Crystal; System; Method; Remark; Result
elementary step SiH2Cl2(ads) → SiH2Cl(ads) + Cl(ads) on Ni-terminated δ-Ni2Si(100) (cell axes b < a < c) at Ni precoverage of 22.9 nm⁻²; 1.05 nm² cell; r²SCAN+rVV10//rev-vdW-DF2; "the same calculation in rev-vdW-DF2 missed its lab check on clean surfaces' barriers; may include the slab's own magnetism; the path may rise further; only an estimate, as no saddle converged; further bonds break past the saddle"; "activation barrier for the back reaction starting from separately adsorbed products 2.41 eV; transition-state energy referenced to the vapor-phase reactant -1.09 eV"
bond cleavage in CH3CH2I* to yield CH2CH2I* and H* on Ru(0001) with an acetylacetonate adlayer of 2.5 ligands nm⁻²; 1.59 nm² cell, acac: acetylacetonate; optB88-vdW//rev-vdW-DF2; "the same calculation in rev-vdW-DF2 missed its lab check on clean surfaces' barriers; an adsorbed state may be short-lived; the barrier may be too high, as the path starts above the reactants' lowest state"; activation barrier for the back reaction starting from separately adsorbed products 1.07 eV
reaction Si2H6* → 2 SiH3* on Rh(111) precovered with 1.3 hfac per nm²; 1.57 nm² cell, hfac: hexafluoroacetylacetonate; rev-vdW-DF2; "this method missed its lab check on clean surfaces' barriers; the path may rise further; only an estimate, as no saddle converged; further bonds break past the saddle"; "activation barrier for the back reaction starting from separately adsorbed products 4.80 eV; transition-state energy referenced to the vapor-phase reactant -0.12 eV"
SiH2I2* → SiHI2* + H* on CsCl-type RuSi(110), Ru/Si termination, 2.1 C(CH2)3 per nm² precoverage; 0.97 nm² cell, tmm: trimethylenemethane; rev-vdW-DF2; "this method missed its lab check on clean surfaces' barriers; the surface itself rearranges; the layer rearranges into a higher form than its reference, and a lower one may exist; the barrier may be too low, as DFT didn't follow the whole path"; "activation barrier for the back reaction starting from separately adsorbed products 1.13 eV; transition-state energy referenced to the vapor-phase reactant -1.26 eV"